PET-OMat-S (machine-learned potential) predicts that Ti<sub>4</sub>As<sub>5</sub> in I4/m, #87 has a softest optical mode frequency at q = 0 (negative if unstable) of 98.50 cm⁻¹.